Computed values

With detailed balance with unit sticking on optB88-vdW//rev-vdW-DF2, we obtain for CO_ads on molybdenum (321) (remark: the same calculation in rev-vdW-DF2 missed its lab check on binding energies) a log10(k$_{d}$/s⁻¹) for desorption at 200 °C of -6.1, a log10(k$_{d}$/s⁻¹) for desorption at 300 °C of -2.3 and a log10(k$_{d}$/s⁻¹) for desorption at 400 °C of 0.4.

Calculations on CHCCHCO_ads on ruthenium (10-11) with detailed balance with unit sticking on r²SCAN+rVV10//rev-vdW-DF2 (remark: the same calculation in rev-vdW-DF2 missed its lab check on binding energies) yield a log10(k$_{d}$/s⁻¹) for desorption at 200 °C of -41.0, a log10(k$_{d}$/s⁻¹) for desorption at 300 °C of -30.3 and a log10(k$_{d}$/s⁻¹) for desorption at 400 °C of -22.8.

Calculations on AlH(CH3)Br adsorbed on Al/Sc-terminated Al3Sc(111) with detailed balance with unit sticking on RPBE//rev-vdW-DF2 (remark: the same calculation in rev-vdW-DF2 missed its lab check on binding energies; some starts fell apart, so it may be short-lived) yield a log10(k$_{d}$/s⁻¹) for desorption at 200 °C of 6.7, a log10(k$_{d}$/s⁻¹) for desorption at 300 °C of 8.5 and a log10(k$_{d}$/s⁻¹) for desorption at 400 °C of 9.7.

Calculations on C2H2 adsorbed on Si-terminated C49-TiSi2(021) (axes a < c < b) with detailed balance with unit sticking on r²SCAN+rVV10//rev-vdW-DF2 (remark: the same calculation in rev-vdW-DF2 missed its lab check on binding energies) yield a log10(k$_{d}$/s⁻¹) for desorption at 200 °C of -9.9, a log10(k$_{d}$/s⁻¹) for desorption at 300 °C of -5.2 and a log10(k$_{d}$/s⁻¹) for desorption at 400 °C of -1.9.

With detailed balance with unit sticking on rev-vdW-DF2, we obtain for Ir(CH$_{2}$CHCH$_{2}$)$_{3}$_ads on iridium (111) (remark: this method missed its lab check on binding energies) a log10(k$_{d}$/s⁻¹) for desorption at 200 °C of 3.4, a log10(k$_{d}$/s⁻¹) for desorption at 300 °C of 5.9 and a log10(k$_{d}$/s⁻¹) for desorption at 400 °C of 7.7.

Calculations on CH$_{2}$NH(ads) on PtSi(011) (b < a < c setting) with outermost Si layer with detailed balance with unit sticking on r²SCAN+rVV10//rev-vdW-DF2 (remark: the same calculation in rev-vdW-DF2 missed its lab check on binding energies) yield a log10(k$_{d}$/s⁻¹) for desorption at 200 °C of -6.9, a log10(k$_{d}$/s⁻¹) for desorption at 300 °C of -2.7 and a log10(k$_{d}$/s⁻¹) for desorption at 400 °C of 0.2.

With detailed balance with unit sticking on r²SCAN+rVV10//rev-vdW-DF2, we obtain for CH2CO adsorbed on Rh(111) (remark: the same calculation in rev-vdW-DF2 missed its lab check on binding energies; the slab's lower magnetic state isn't used) a log10(k$_{d}$/s⁻¹) for desorption at 200 °C of -3.7, a log10(k$_{d}$/s⁻¹) for desorption at 300 °C of 0.0 and a log10(k$_{d}$/s⁻¹) for desorption at 400 °C of 2.6.

With detailed balance with unit sticking on r²SCAN+rVV10//rev-vdW-DF2, we obtain for the C(CH$_{2}$CH$_{3}$)(SiCl$_{3}$)CHCHCHCH ring adsorbed on Ni/Si-terminated NiSi(111) (remark: the same calculation in rev-vdW-DF2 missed its lab check on binding energies) a log10(k$_{d}$/s⁻¹) for desorption at 200 °C of -1.7, a log10(k$_{d}$/s⁻¹) for desorption at 300 °C of 2.1 and a log10(k$_{d}$/s⁻¹) for desorption at 400 °C of 4.7.

Calculations on HCN on Al-terminated γ-TiAl(110) with detailed balance with unit sticking on rev-vdW-DF2 (remark: this method missed its lab check on binding energies) yield a log10(k$_{d}$/s⁻¹) for desorption at 200 °C of -9.5, a log10(k$_{d}$/s⁻¹) for desorption at 300 °C of -4.9 and a log10(k$_{d}$/s⁻¹) for desorption at 400 °C of -1.6.

With detailed balance with unit sticking on rev-vdW-DF2, we obtain for WOCl3 adsorbed on W(110) (remark: this method missed its lab check on binding energies) a log10(k$_{d}$/s⁻¹) for desorption at 200 °C of -33.8, a log10(k$_{d}$/s⁻¹) for desorption at 300 °C of -24.6 and a log10(k$_{d}$/s⁻¹) for desorption at 400 °C of -18.1.

Calculations on cyclo[C(CH2CH3)CH2CH2CH2CH] adsorbed on Al/Ni-terminated NiAl(110) with detailed balance with unit sticking on r²SCAN+rVV10//rev-vdW-DF2 (remark: the same calculation in rev-vdW-DF2 missed its lab check on binding energies) yield a log10(k$_{d}$/s⁻¹) for desorption at 200 °C of 9.3, a log10(k$_{d}$/s⁻¹) for desorption at 300 °C of 10.5 and a log10(k$_{d}$/s⁻¹) for desorption at 400 °C of 11.4.

Calculations on H$_{2}$O adsorbed on the Si-terminated TaSi$_{2}$(10-12) surface with detailed balance with unit sticking on optB88-vdW//rev-vdW-DF2 (remark: the same calculation in rev-vdW-DF2 missed its lab check on binding energies) yield a log10(k$_{d}$/s⁻¹) for desorption at 200 °C of 11.2, a log10(k$_{d}$/s⁻¹) for desorption at 300 °C of 11.8 and a log10(k$_{d}$/s⁻¹) for desorption at 400 °C of 12.2.

Calculations on HCN(ads) on IrAl(110) with Al/Ir termination with detailed balance with unit sticking on r²SCAN+rVV10//rev-vdW-DF2 (remark: the same calculation in rev-vdW-DF2 missed its lab check on binding energies) yield a log10(k$_{d}$/s⁻¹) for desorption at 200 °C of 0.8, a log10(k$_{d}$/s⁻¹) for desorption at 300 °C of 3.6 and a log10(k$_{d}$/s⁻¹) for desorption at 400 °C of 5.5.

With detailed balance with unit sticking on rev-vdW-DF2, we obtain for N(CH$_{3}$)$_{3}$_ads on copper (111) (remark: this method missed its lab check on binding energies) a log10(k$_{d}$/s⁻¹) for desorption at 200 °C of 8.6, a log10(k$_{d}$/s⁻¹) for desorption at 300 °C of 9.9 and a log10(k$_{d}$/s⁻¹) for desorption at 400 °C of 10.8.

With detailed balance with unit sticking on rev-vdW-DF2, we obtain for HCHO(ads) on TiN(100) with N/Ti termination (remark: this method missed its lab check on binding energies) a log10(k$_{d}$/s⁻¹) for desorption at 200 °C of 4.2, a log10(k$_{d}$/s⁻¹) for desorption at 300 °C of 6.4 and a log10(k$_{d}$/s⁻¹) for desorption at 400 °C of 7.9.

Calculations on Al(CH3O)Cl2 adsorbed on Al-terminated Al3Ta(110) with detailed balance with unit sticking on RPBE//rev-vdW-DF2 (remark: the same calculation in rev-vdW-DF2 missed its lab check on binding energies) yield a log10(k$_{d}$/s⁻¹) for desorption at 200 °C of -1.2, a log10(k$_{d}$/s⁻¹) for desorption at 300 °C of 2.1 and a log10(k$_{d}$/s⁻¹) for desorption at 400 °C of 4.3.

Calculations on TiCl4 adsorbed on Si-terminated TiSi(210) (axes b < c < a) with detailed balance with unit sticking on optB88-vdW//rev-vdW-DF2 (remark: the same calculation in rev-vdW-DF2 missed its lab check on binding energies) yield a log10(k$_{d}$/s⁻¹) for desorption at 200 °C of -7.7, a log10(k$_{d}$/s⁻¹) for desorption at 300 °C of -3.4 and a log10(k$_{d}$/s⁻¹) for desorption at 400 °C of -0.4.

With detailed balance with unit sticking on optB88-vdW//rev-vdW-DF2, we obtain for Al(Me-amd)(C2H5)2 adsorbed on Al-terminated RuAl(100) (Me-amd: N,N'-dimethylacetamidinate) (remark: the same calculation in rev-vdW-DF2 missed its lab check on binding energies) a log10(k$_{d}$/s⁻¹) for desorption at 200 °C of 2.0, a log10(k$_{d}$/s⁻¹) for desorption at 300 °C of 5.5 and a log10(k$_{d}$/s⁻¹) for desorption at 400 °C of 7.9.

With detailed balance with unit sticking on optB88-vdW//rev-vdW-DF2, we obtain for CH$_{3}$CCH(ads) on β-Mo$_{2}$N(001) (Mo/N-term.) (remark: the same calculation in rev-vdW-DF2 missed its lab check on binding energies) a log10(k$_{d}$/s⁻¹) for desorption at 200 °C of -10.6, a log10(k$_{d}$/s⁻¹) for desorption at 300 °C of -5.6 and a log10(k$_{d}$/s⁻¹) for desorption at 400 °C of -2.1.

With detailed balance with unit sticking on rev-vdW-DF2, we obtain for adsorbed HBr on Si-terminated tetragonal WSi$_{2}$(112) (remark: this method missed its lab check on binding energies) a log10(k$_{d}$/s⁻¹) for desorption at 200 °C of 11.5, a log10(k$_{d}$/s⁻¹) for desorption at 300 °C of 11.9 and a log10(k$_{d}$/s⁻¹) for desorption at 400 °C of 12.2.

With detailed balance with unit sticking on r²SCAN+rVV10//rev-vdW-DF2, we obtain for HiPr-amd adsorbed on Si-terminated CoSi2(111) (HiPr-amd: N,N'-diisopropylacetamidine) (remark: the same calculation in rev-vdW-DF2 missed its lab check on binding energies) a log10(k$_{d}$/s⁻¹) for desorption at 200 °C of 1.4, a log10(k$_{d}$/s⁻¹) for desorption at 300 °C of 4.4 and a log10(k$_{d}$/s⁻¹) for desorption at 400 °C of 6.6.

With detailed balance with unit sticking on rev-vdW-DF2, we obtain for SiH$_{4}$(ads) on CoSi(100) with Co/Si termination (remark: this method missed its lab check on binding energies) a log10(k$_{d}$/s⁻¹) for desorption at 200 °C of 4.8, a log10(k$_{d}$/s⁻¹) for desorption at 300 °C of 6.7 and a log10(k$_{d}$/s⁻¹) for desorption at 400 °C of 8.0.

With detailed balance with unit sticking on optB88-vdW//rev-vdW-DF2, we obtain for Sc(acac)3 adsorbed on Sc/Si-terminated ScSi(010) (axes c < a < b) (acac: acetylacetonate) (remark: the same calculation in rev-vdW-DF2 missed its lab check on binding energies; the program warned about an electronic state) a log10(k$_{d}$/s⁻¹) for desorption at 200 °C of -40.5, a log10(k$_{d}$/s⁻¹) for desorption at 300 °C of -29.5 and a log10(k$_{d}$/s⁻¹) for desorption at 400 °C of -21.8.

With detailed balance with unit sticking on optB88-vdW//rev-vdW-DF2, we obtain for CO(ads) on the mixed Mo–Si termination of tetragonal MoSi$_{2}$(110) (remark: the same calculation in rev-vdW-DF2 missed its lab check on binding energies) a log10(k$_{d}$/s⁻¹) for desorption at 200 °C of -4.9, a log10(k$_{d}$/s⁻¹) for desorption at 300 °C of -1.3 and a log10(k$_{d}$/s⁻¹) for desorption at 400 °C of 1.1.